Calculated properties

Ga$_2$Al$_3$As$_4$Sb in R3m, no. 160; PET-OMAD-S (machine-learned potential); elastic constant C44: 29.79 GPa